{"formula": "wurtzite aluminum nitride", "case": "aluminum–nitrogen divacancy, charge +1, spin 1/2, about C1 symmetry, nucleus: Al with 4 N at 1.87 to 1.89 Å, 1.88 Å from the atom with the most spin", "xc": "HSE06 hybrid DFT", "remark": "the isotropic part lacks core polarization", "smallest-magnitude principal value of the ²⁷Al hyperfine tensor [MHz]": -22.1, "²⁷Al principal hyperfine constant Aii (middle in magnitude) [MHz]": -27.0, "aluminum-27 A-tensor principal value with the largest magnitude [MHz]": -27.6}
{"formula": "theta-Al2O3", "sg": "C2/m", "case": "vacancy of Al next to a vacancy of O, charge 0, spin 1/2, on the Al site with 4 O at a mean 1.77 Å and the O site with 3 Al at a mean 1.83 Å, about Cs symmetry, nucleus: Al with 6 O at 1.88 to 1.96 Å, part of the defect, 3.6 Å from the atom with the most spin", "xc": "HSE06 hybrid DFT", "remark": "the isotropic part lacks core polarization", "smallest-magnitude principal value of the ²⁷Al hyperfine tensor [MHz]": 0.28, "²⁷Al principal hyperfine constant Aii (middle in magnitude) [MHz]": -0.97, "aluminum-27 A-tensor principal value with the largest magnitude [MHz]": -0.99}